DFT results

Task: estimate the r2SCAN result for Mn$_{4}$Ru$_{4}$Rh$_{4}$SiGe$_{3}$ [P$\bar{4}$3m] (remark: doubtful: it includes the strain energy of another functional's geometry).
Answer: energy of mixing from MnRuRhGe and MnRuRhSi in the F-43m structure 0.283 meV/atom